DFT results

We ran transition-state theory on RPBE with r²SCAN+rVV10's prefactor on a single Mo adatom at a close-packed step on Mo(110) with Ru in every other edge site (remark: the same calculation in r2SCAN+rVV10 missed its lab check on barriers; the added element's arrangement is assumed) and found that its hopping rate per path along the step edge, at its foot, at 25 °C is 19 s⁻¹, its hopping rate per path along the step edge, at its foot, at 100 °C is 3200 s⁻¹, its hopping rate per path along the step edge, at its foot, at 250 °C is 1.1e+06 s⁻¹ and its hopping rate per path along the step edge, at its foot, at 400 °C is 2.8e+07 s⁻¹.
When a single Ru adatom at a square-microfacet (A-type) step on Ru(0001) with Zn occupying every third site along its edge is calculated with transition-state theory on PBEsol (remark: the same calculation in r2SCAN+rVV10 missed its lab check on barriers; the adatom is metastable, as it's lower once it enters or rearranges the surface; the added element's arrangement is assumed), the hopping rate per path along the step edge, at its foot, at 25 °C is 3.4e-17 s⁻¹, the hopping rate per path along the step edge, at its foot, at 100 °C is 2.8e-11 s⁻¹, the hopping rate per path along the step edge, at its foot, at 250 °C is 0.00016 s⁻¹ and the hopping rate per path along the step edge, at its foot, at 400 °C is 0.86 s⁻¹.
We ran transition-state theory on RPBE with r²SCAN+rVV10's prefactor on a lone copper adatom at an A step on Cu(111) whose edge has silver in every second site (remark: the same calculation in r2SCAN+rVV10 missed its lab check on barriers; the added element's arrangement is assumed) and found that its hopping rate per path along the step edge, at its foot, at 25 °C is 2e+08 s⁻¹, its hopping rate per path along the step edge, at its foot, at 100 °C is 1.4e+09 s⁻¹, its hopping rate per path along the step edge, at its foot, at 250 °C is 1.3e+10 s⁻¹ and its hopping rate per path along the step edge, at its foot, at 400 °C is 4.4e+10 s⁻¹.
When an isolated Cu adatom at the B-type step (triangular microfacet) on Ir(111) is calculated with transition-state theory on RPBE with r²SCAN+rVV10's prefactor (remark: the same calculation in r2SCAN+rVV10 missed its lab check on barriers), the hopping rate per path along the step edge, at its foot, at 25 °C is 59000 s⁻¹, the hopping rate per path along the step edge, at its foot, at 100 °C is 2e+06 s⁻¹, the hopping rate per path along the step edge, at its foot, at 250 °C is 1.1e+08 s⁻¹ and the hopping rate per path along the step edge, at its foot, at 400 °C is 1e+09 s⁻¹.
We ran transition-state theory on PBEsol on a lone rhodium adatom at an A step on Rh(111) whose edge has silicon in every second site (remark: the same calculation in r2SCAN+rVV10 missed its lab check on barriers; the adatom is metastable, as it's lower once it enters or rearranges the surface; the added element's arrangement is assumed) and found that its hopping rate per path along the step edge, at its foot, at 25 °C is 0.0041 s⁻¹, its hopping rate per path along the step edge, at its foot, at 100 °C is 4.2 s⁻¹, its hopping rate per path along the step edge, at its foot, at 250 °C is 11000 s⁻¹ and its hopping rate per path along the step edge, at its foot, at 400 °C is 920000 s⁻¹.
We ran transition-state theory on r²SCAN+rVV10 on a single Ru adatom at a close-packed step of W(110) (remark: this method missed its lab check on barriers; the slab's magnetism may be an artefact) and found that its hopping rate per path along the step edge, at its foot, at 25 °C is 5.9 s⁻¹, its hopping rate per path along the step edge, at its foot, at 100 °C is 1300 s⁻¹, its hopping rate per path along the step edge, at its foot, at 250 °C is 640000 s⁻¹ and its hopping rate per path along the step edge, at its foot, at 400 °C is 2e+07 s⁻¹.
We ran transition-state theory on r²SCAN+rVV10 on a lone Ag adatom at a B-type step edge on the Ag(111) surface (remark: this method missed its lab check on barriers) and found that its hopping rate per path along the step edge, at its foot, at 25 °C is 5.7e+06 s⁻¹, its hopping rate per path along the step edge, at its foot, at 100 °C is 7.1e+07 s⁻¹, its hopping rate per path along the step edge, at its foot, at 250 °C is 1.2e+09 s⁻¹ and its hopping rate per path along the step edge, at its foot, at 400 °C is 6.1e+09 s⁻¹.
When a single adatom of Co at a step of type A (square microfacet) on Ni(111) is calculated with transition-state theory on r²SCAN+rVV10 with RPBE's prefactor (remark: this method missed its lab check on barriers), the hopping rate per path along the step edge, at its foot, at 25 °C is 230000 s⁻¹, the hopping rate per path along the step edge, at its foot, at 100 °C is 6.8e+06 s⁻¹, the hopping rate per path along the step edge, at its foot, at 250 °C is 3.3e+08 s⁻¹ and the hopping rate per path along the step edge, at its foot, at 400 °C is 2.8e+09 s⁻¹.
We ran transition-state theory on r²SCAN+rVV10 with RPBE's prefactor on a single Ru adatom at a close-packed step of fcc Co(100) (remark: this method missed its lab check on barriers; the adatom is metastable, as it's lower once it enters or rearranges the surface) and found that its hopping rate per path along the step edge, at its foot, at 25 °C is 1.5e+07 s⁻¹, its hopping rate per path along the step edge, at its foot, at 100 °C is 1.7e+08 s⁻¹, its hopping rate per path along the step edge, at its foot, at 250 °C is 2.6e+09 s⁻¹ and its hopping rate per path along the step edge, at its foot, at 400 °C is 1.2e+10 s⁻¹.
When an isolated Cu adatom at the B-type step (triangular microfacet) on Pt(111) is calculated with transition-state theory on r²SCAN+rVV10 with PBEsol's prefactor (remark: this method missed its lab check on barriers; the slab's magnetism may be an artefact), the hopping rate per path along the step edge, at its foot, at 25 °C is 1.2e+07 s⁻¹, the hopping rate per path along the step edge, at its foot, at 100 °C is 1.3e+08 s⁻¹, the hopping rate per path along the step edge, at its foot, at 250 °C is 2.1e+09 s⁻¹ and the hopping rate per path along the step edge, at its foot, at 400 °C is 9.8e+09 s⁻¹.